ScIn2N3 [P-3m1] (-1.5% biaxial (0001) strain at constant perpendicular cell length) was studied in PBEsol, where its energy relative to the unstrained cell equals 8.817 meV/atom and its mean in-plane stress, positive in tension equals -7.707 GPa.
Ti3AuN [Pm-3m] ((001) plane strained biaxially by +2%) was studied in PET-OMat-S (machine-learned potential), where its energy relative to the unstrained cell equals 10.91 meV/atom and its mean in-plane stress, positive in tension equals 5.987 GPa.
AlBN2 [P-4m2] ((001) plane strained biaxially by +1%) was studied in PET-OMAD-S (machine-learned potential), where its energy relative to the unstrained cell equals 2.499 meV/atom and its mean in-plane stress, positive in tension equals 4.857 GPa.
Within SevenNet-0 (machine-learned potential), VPd2Au [P4/mmm] (under uniaxial strain of -0.75% in the [100] direction) is found to have an energy relative to the unstrained cell of 0.441 meV/atom and a uniaxial stress, positive in tension of -1.262 GPa.
Within Stillinger-Weber (force field), ZnS [R3m] (+3% biaxial strain in the (0001) plane) is found to have an energy relative to the unstrained cell of 10.56 meV/atom and a mean in-plane stress, positive in tension of 3.063 GPa.
Cu2CdSnSSe3 [Cm] (+3% strain along [010], no Poisson relaxation) was studied in PBEsol, where its energy relative to the unstrained cell equals 6.634 meV/atom and its uniaxial stress, positive in tension equals 3.007 GPa.
YScAl2N4 [R3m] (-2.4% biaxial strain in the (10-10) plane, other dimensions held) was studied in PBEsol, where its energy relative to the unstrained cell equals 21.72 meV/atom and its mean in-plane stress, positive in tension equals -14.29 GPa.
CdHfN2 [R-3m] ((0001) plane strained biaxially by +0.8%) was studied in r2SCAN, where its energy relative to the unstrained cell equals 2.267 meV/atom and its mean in-plane stress, positive in tension equals 3.543 GPa.
Li4AgCl5 [R3m] (under uniaxial strain of +1% in the [1-100] direction) was studied in r2SCAN+D4, where its energy relative to the unstrained cell equals 0.130 meV/atom and its uniaxial stress, positive in tension equals 0.198 GPa.
CsRbTeF6 [P3] ((0001) plane strained biaxially by +1%) was studied in r2SCAN+SOC, where its energy relative to the unstrained cell equals 0.494 meV/atom and its mean in-plane stress, positive in tension equals 0.423 GPa.
Within SevenNet-l3i5 (machine-learned potential), TiGeO4 [I-4m2] (-2.4% biaxial strain in the (110) plane) is found to have an energy relative to the unstrained cell of 9.598 meV/atom and a mean in-plane stress, positive in tension of -5.722 GPa.
Within r2SCAN, CsSnH [Ama2] (applied [010]–[100] shear of +1.5%) is found to have an energy relative to the unstrained cell of 0.037 meV/atom and a shear stress of 0.023 GPa.
Within r2SCAN, Ca2In3GaTe8 [Pm] (+3.6% biaxial strain in the (010) plane, other dimensions held) is found to have an energy relative to the unstrained cell of 17.34 meV/atom and a mean in-plane stress, positive in tension of 1.985 GPa.
SrPtTeO6 [P312] (-3% biaxial strain in the (0001) plane) was studied in vdW-DF3-opt1, where its energy relative to the unstrained cell equals 21.27 meV/atom and its mean in-plane stress, positive in tension equals -7.952 GPa.
Within SevenNet-l3i5+D3(BJ) (machine-learned potential), Mo2SSe2Te [Pm] (-1% biaxial strain in the (001) plane) is found to have an energy relative to the unstrained cell of 2.355 meV/atom and a mean in-plane stress, positive in tension of -1.889 GPa.
MgLaCu2 [Fm-3m] (+3.6% biaxial strain in the (111) plane, other dimensions held) was studied in r2SCAN-L (remark: doubtful), where its energy relative to the unstrained cell equals 14.50 meV/atom.
chalcopyrite zinc silicon phosphide ((001) plane strained biaxially by +1%) was studied in MACE-MPA-0+D3(BJ) (machine-learned potential), where its energy relative to the unstrained cell equals 1.349 meV/atom and its mean in-plane stress, positive in tension equals 1.132 GPa.
Within PBEsol, NaAgYInI6 [R3] (+2% biaxial (0001) strain at constant perpendicular cell length) is found to have an energy relative to the unstrained cell of 3.546 meV/atom and a mean in-plane stress, positive in tension of 0.723 GPa.
alpha′-Ag3In [Pm-3m] (+2.25% shear strain between [001] and [110]) was studied in PET-MAD-S 1.6 (machine-learned potential), where its energy relative to the unstrained cell equals 0.947 meV/atom and its shear stress equals 0.716 GPa.
Ga2At3 [I4_1/amd] ((110) plane strained biaxially by +1.5%) was studied in HSE06, where its energy relative to the unstrained cell equals 1.261 meV/atom and its mean in-plane stress, positive in tension equals 0.347 GPa.
Within PET-OMat-S (machine-learned potential), Sc4AsSe3 [Cmmm] (+3% biaxial strain in the (001) plane) is found to have an energy relative to the unstrained cell of 14.44 meV/atom and a mean in-plane stress, positive in tension of 3.624 GPa.
Within PET-OMAD-S (machine-learned potential), AgPS [Pnma] ((001) plane strained biaxially by -2.4%) is found to have an energy relative to the unstrained cell of 5.794 meV/atom and a mean in-plane stress, positive in tension of -1.948 GPa.
Na2CaHfTe4 [P2/m] (-1.6% biaxial strain in the (001) plane) was studied in optB88-vdW, where its energy relative to the unstrained cell equals 2.666 meV/atom and its mean in-plane stress, positive in tension equals -1.220 GPa.
Ta3Cr [P4/mmm] ((100) plane strained biaxially by +1%) was studied in PET-OMat-S (machine-learned potential), where its energy relative to the unstrained cell equals 2.313 meV/atom and its mean in-plane stress, positive in tension equals 2.262 GPa.